HSE06 on r2SCAN geometries run on amorphous InGaZnO4 (cooled at 270 K/ps), Zn atom (neighbours O at 1.97, 2.01, 2.06 and 2.08 Å; nearest metal Ga at 2.84 Å; 2.54 Å from the defect) at an O vacancy (charge +2; the missing O was bonded to 2 In and 2 Zn; nearest metals In at 2.4 Å, Zn at 2.4 Å, In at 2.4 Å, Zn at 2.5 Å and Zn at 3.2 Å) (remark: such values missed their lab check; a learned potential made the glass) finished: ⁶⁷Zn quadrupolar coupling constant C_Q = -15.4 MHz, electric-field-gradient (EFG) asymmetry η = 0.76